First-principles data

Crystal & Case & Method & Remark & Result \\
\hline
a Si vacancy near the interface of Al2O3 on Si(001) & 8.6 Å into the Si from interface 1, the upper (001) face of Si against Al2O3, at a site bonded to 4 Si & HSE06 & one site in one model; one charge is only metastable; a nearby site is lower; a lower state of another sort isn't counted; this method missed its lab check & unrelaxed charge transition level (+2 → +1, initial-state geometry) with respect to the valence band top of Si -0.09 eV; Franck-Condon shift in the final state of the +2 → +1 charge transition 0.20 eV; ΔQ (+2/+1) 2.3 amu^½ Å \\
interstitial H near the HfO2/Si(001) interface & 7.9 Å into the Si from interface 2, the lower (001) face of Si against HfO2, bonded to 2 Si at charge +1, bonded to 1 Si at charge -1 & HSE06 & one site in one model; a metastable level; its depth differs with its charge; this method missed its lab check; includes rebonding & unrelaxed charge transition level (-1 → 0, initial-state geometry) with respect to the valence band top of Si 0.33 eV; ΔQ (0/-1) 5.6 amu^½ Å \\
near-interfacial V_Si center in a Si4O5N2-on-Si(001) stack & 1.0 Å into the Si from interface 1, at a site bonded to 1 O + 3 Si & HSE06 & one site in one model; one charge is only metastable; a nearby site is lower; a lower state of another sort isn't counted; this method missed its lab check; includes rebonding & unrelaxed charge transition level (-1 → 0, initial-state geometry) with respect to the valence band top of Si 0.61 eV; Franck-Condon shift in the final state of the -1 → 0 charge transition 0.74 eV; ΔQ (0/-1) 4.0 amu^½ Å \\
near-interfacial V_Si center in a HfSiO4-on-Si(001) stack & 1.8 Å into the Si from interface 1, the upper (001) face of Si against HfSiO4, at a site bonded to 4 Si & HSE06 & one site in one model; the defect moves or rebonds away from this site; includes a wider rearrangement of the stack; this method missed its lab check & unrelaxed charge transition level (+1 → 0, initial-state geometry) with respect to the valence band top of Si 0.88 eV; Franck-Condon shift in the final state of the +1 → 0 charge transition 0.21 eV; unrelaxed charge transition level (0 → +1, initial-state geometry) with respect to the valence band top of Si 0.28 eV; Franck-Condon shift in the final state of the 0 → +1 charge transition 0.39 eV; ΔQ (+1/0) 3.1 amu^½ Å \\